First-principles data

Calculations on the reaction Hf-O + H2O → Hf-OH + H-O of one molecule with one Hf-O bond in amorphous HfO2 (at one 2.48 Å bond picked as typical, with the attacked Hf bonded to 7 O, and the leaving O to 3 Hf at angles of 96° and 138° to the bond) with r2SCAN on r2SCAN+rVV10 geometries (remark: barely checked against measurements; a learned potential made the glass; other bonds change too; probably about 0.2 eV too low, to judge by coupled cluster on molecules; the search is unsure in glasses with a metal; includes a lasting rearrangement of the glass) yield a barrier height ΔE‡ relative to the infinitely separated molecule and glass of 3.04 eV.

With optB88-vdW//r2SCAN+rVV10, we obtain for the reaction Mo(NtBu)2(NMe2)2 → Mo(NtBu)2(NMe2)* + NMe2* (Mo(NtBu)2(NMe2)2 = bis(tert-butylimido)bis(dimethylamido)molybdenum) at a full inhibitor layer of pyridine (bound by pyridine → C5H4N* + ½ H2; 4.7 per nm²) on clean W(110) (1.48 nm² surface unit cell) (remark: not checked against measurements; a structure isn't fully relaxed; from a constrained structure, not a true saddle) a TS energy relative to separated reactants of 6.67 eV, a ΔE‡ (from the adsorbed state) of 7.64 eV and a transition-state energy difference between the inhibited and uninhibited surfaces (inhibited − uninhibited, each at its best site) of 11.47 eV.

With ωB97M-V//r2SCAN+rVV10 with a CCSD(T) cluster correction, we obtain for the reaction OH* + BuPO3H2 → O2P(OH)Bu* + H2O (BuPO3H2 = butylphosphonic acid) on amorphous SiO2 surface bearing 4.1 OH groups per nm² (1.45 nm² surface unit cell) (remark: r2SCAN+rVV10 missed its lab check on barriers; one patch of a glass that a learned potential made; the slab has a lower form) a TS energy relative to separated reactants of -0.56 eV.

With rev-vdW-DF2//r2SCAN+rVV10, we obtain for the reaction MoOCl4 → MoCl4* + O* at a full inhibitor layer of butanal (bound by butanal → C4H7O* + ½ H2; 5.9 per nm²) on clean Mo(110) (1.54 nm² surface unit cell) (remark: not checked against measurements; an unconfirmed saddle; its electronic state is in doubt) a TS energy relative to separated reactants of 0.63 eV and a transition-state energy difference between the inhibited and uninhibited surfaces (inhibited − uninhibited, each at its best site) of 6.29 eV.

Calculations on the reaction Hf(NMe2)4 → C8H23HfN4* + H* (by C-H scission; Hf(NMe2)4 = tetrakis(dimethylamido)hafnium) at a full inhibitor layer of HCOOH (bound by HCOOH → CHO2* + ½ H2; 7.6 per nm²), less one molecule per cell, on clean Ru(0001) (1.57 nm² surface unit cell) with optB88-vdW//r2SCAN+rVV10 (remark: not checked against measurements; the inhibitors move aside, over an unknown barrier) yield a TS energy relative to separated reactants of -0.52 eV, a ΔE‡ (from the adsorbed state) of 0.57 eV, a transition-state energy difference between the inhibited and uninhibited surfaces (inhibited − uninhibited, each at its best site) of 2.21 eV and a ΔE_rxn (separated reactants → adsorbed products) of -1.13 eV.

With r2SCAN+rVV10, we obtain for the reaction Hf(OtBu)4 → C16H35HfO4* + H* (by C-H scission; Hf(OtBu)4 = tetrakis(tert-butoxo)hafnium) at a full inhibitor layer of aniline (bound by aniline → C6H6N* + ½ H2; 5.4 per nm²), less one molecule per cell, on clean Cu(111) (1.48 nm² surface unit cell) (remark: not checked against measurements) a TS energy relative to separated reactants of 2.19 eV, a ΔE‡ (from the adsorbed state) of 3.03 eV, a transition-state energy difference between the inhibited and uninhibited surfaces (inhibited − uninhibited, each at its best site) of 2.54 eV and a ΔE_rxn (separated reactants → adsorbed products) of 1.71 eV.

Calculations on the reaction RuO4 → RuO3* + O* at a full inhibitor layer of acetylacetone (enol) (bound by Hacac → C5H7O2* + ½ H2; 3.4 per nm²), less one molecule per cell, on bare TiN(100) (1.78 nm² cell) with optB88-vdW//r2SCAN+rVV10 (remark: not checked against measurements; from a constrained structure, not a true saddle; its electronic state is in doubt; other bonds change too) yield a TS energy relative to separated reactants of -6.01 eV and a transition-state energy difference between the inhibited and uninhibited surfaces (inhibited − uninhibited, each at its best site) of 0.06 eV.

Calculations on the reaction Mo(CO)6 → Mo(CO)5* + CO at a full inhibitor layer of butanoic acid (bound by nPrCOOH + NH2* → C4H7O2* + NH3; 4.3 per nm²), less one molecule per cell, on amorphous Si3N4 with surface densities of 4.3 NH2 and 4.3 NH per nm² (1.16 nm² surface unit cell) with ωB97M-V//r2SCAN+rVV10 (remark: not checked against measurements; an unconfirmed saddle; its edge-sharing tetrahedra may be unusually reactive; one patch of a glass that a learned potential made; the slab has a lower form) yield a TS energy relative to separated reactants of 0.97 eV, a ΔE‡ (from the adsorbed state) of 1.66 eV and a transition-state energy difference between the inhibited and uninhibited surfaces (inhibited − uninhibited, each at its best site) of 0.40 eV.

With HSE06-D3(BJ)//r2SCAN+rVV10, we obtain for the reaction O-H* + Mo(NMe2)4 → O-Mo(NMe2)3* + HNMe2 (Mo(NMe2)4 = tetrakis(dimethylamido)molybdenum) at a full inhibitor layer of acetylacetone (enol) (bound by Hacac + OH* → C5H7O2* + H2O; 3.6 per nm²), less one molecule per cell, on amorphous Al2O3 surface bearing 7.2 OH groups per nm² (1.11 nm² surface unit cell) (remark: not checked against measurements; one patch of a glass that a learned potential made; the slab has a lower form) a TS energy relative to separated reactants of 1.38 eV, a ΔE‡ (from the adsorbed state) of 2.17 eV, a transition-state energy difference between the inhibited and uninhibited surfaces (inhibited − uninhibited, each at its best site) of 2.40 eV, a ΔE_rxn (separated reactants → adsorbed products) of 0.81 eV and an overall reaction energy, separated reactants to separated products of 1.30 eV.

With rev-vdW-DF2//r2SCAN+rVV10, we obtain for the reaction Mo(PhEt)2 → C16H19Mo* + H* (by C-H scission; Mo(PhEt)2 = bis(ethylbenzene)molybdenum) on clean Pt(111) (1.07 nm² surface unit cell) (remark: r2SCAN+rVV10 missed its lab check on barriers; a structure isn't fully relaxed; crowded by its periodic images; its electronic state is in doubt) a TS energy relative to separated reactants of -1.79 eV.

Calculations on the reaction MoO2Cl2 → MoO2Cl* + Cl* at a full inhibitor layer of acetic acid (bound by AcOH → C2H3O2* + ½ H2; 6.8 per nm²) on clean Co(0001) (1.47 nm² surface unit cell) with rev-vdW-DF2//r2SCAN+rVV10 (remark: not checked against measurements; the top may be a constrained point on the way into the layer) yield a TS energy relative to separated reactants of 0.55 eV.

With r2SCAN+rVV10, we obtain for the reaction Si-CH3 + HF → Si-F + CH4 of one molecule with one Si-CH3 bond in p-OSG (SiCOH) with 2 CH3 per 3 Si (cell composition Si27C18O45H54) (at one 1.84 Å bond picked for a low transition state, with the attacked Si bonded to O at 1.62, O at 1.62, O at 1.63 and C at 1.84 Å, and the leaving C to H at 1.09, H at 1.09, H at 1.10 and Si at 1.84 Å at angles of 110°, 111° and 111° to the bond) (remark: barely checked against measurements; the glass is a bond-switching model; probably about 0.2 eV too low, to judge by coupled cluster on molecules) a barrier height ΔE‡ relative to the infinitely separated molecule and glass of 1.25 eV and an Ea (from the molecule's lowest state next to the bond) of 1.71 eV.

With r2SCAN+rVV10, we obtain for the reaction Si-H + NH3 → Si-NH2 + H2 of one molecule with one Si-H bond in a-SiC:H with 42 at.% H (modeled as Si40C44H60) (at one 1.48 Å bond picked as typical, with the attacked Si bonded to 1 H, 1 C and 2 Si, and the leaving H to 1 Si) (remark: barely checked against measurements; the glass is a bond-switching model; probably about 0.2 eV too low, to judge by coupled cluster on molecules; a higher saddle may lie on the way) a barrier height ΔE‡ relative to the infinitely separated molecule and glass of 2.23 eV and an Ea (from the molecule's lowest state next to the bond) of 2.45 eV.

Calculations on the reaction Al-N + H2 → Al-H + H-N of one molecule with one Al-N bond in amorphous-phase AlN (2-bond average, typical sites) with r2SCAN+rVV10 (remark: barely checked against measurements; a learned potential made the glass; probably about 0.2 eV too low, to judge by coupled cluster on molecules; the search is unsure in glasses with a metal; many such bonds gave no path; the molecule may have easier ways to react; at some sites the attacked bond doesn't fully break) yield a barrier height ΔE‡ relative to the infinitely separated molecule and glass of 2.42 eV.

Calculations on the reaction Si-O + HF → Si-F + H-O of one molecule with one Si-O bond in PSG with a 1:8 P:Si atomic ratio (modeled as Si32P4O74) (representative scissile bond of 1.6 Å, attacked Si center 4-fold coordinated by O, departing O 2-fold by Si with a bond angle of 156°) with PBE0-D3(BJ) on r2SCAN+rVV10 geometries (remark: barely checked against measurements; the glass is a bond-switching model; probably about 0.2 eV too low, to judge by coupled cluster on molecules) yield a barrier height ΔE‡ relative to the infinitely separated molecule and glass of 1.35 eV and an Ea (from the molecule's lowest state next to the bond) of 1.78 eV.

Calculations on the reaction Mo(PhEt)2 → Mo(PhEt)* + PhEt (with further changes of bonds; Mo(PhEt)2 = bis(ethylbenzene)molybdenum) on Si(100)-(2×1) with H-Si-Si-H surface dimers (one H per dimer atom) (1.18 nm² surface unit cell) with HSE06-D3(BJ)//r2SCAN+rVV10 (remark: r2SCAN+rVV10 missed its lab check on barriers; a lower path may exist; a structure isn't fully relaxed; from a constrained structure, not a true saddle) yield a TS energy relative to separated reactants of 1.45 eV.

Calculations on the reaction Si-Si + NH3 → Si-NH2 + H-Si of one molecule with one Si-Si bond in hydrogenated a-Si containing 10 atomic percent hydrogen (represented by H12Si108) (representative site, bond length 2.37 Å, first shell of attacked Si: 4 Si, first shell of leaving Si: 4 Si at 90°, 96°, 116° to the bond) with r2SCAN on r2SCAN+rVV10 geometries (remark: barely checked against measurements; a learned potential made the glass; some cells of the glass have a lower form; probably about 0.2 eV too low, to judge by coupled cluster on molecules; the highest of 2 saddles) yield a barrier height ΔE‡ relative to the infinitely separated molecule and glass of 3.03 eV.

Calculations on the reaction O-H* + Ru(EtCp)2 → O-Ru(EtCp)* + EtCpH (Ru(EtCp)2 = bis(ethylcyclopentadienyl)ruthenium) at a full inhibitor layer of acetylacetone (enol) (bound by Hacac + OH* → C5H7O2* + H2O; 3.0 per nm²) on hydroxylated m-ZrO2(-111) with 4.5 bridging OH/nm² (1.33 nm² surface unit cell) with rev-vdW-DF2//r2SCAN+rVV10 (remark: not checked against measurements; from a constrained structure, not a true saddle) yield a TS energy relative to separated reactants of 4.95 eV, a ΔE‡ (from the adsorbed state) of 5.56 eV and a transition-state energy difference between the inhibited and uninhibited surfaces (inhibited − uninhibited, each at its best site) of 4.06 eV.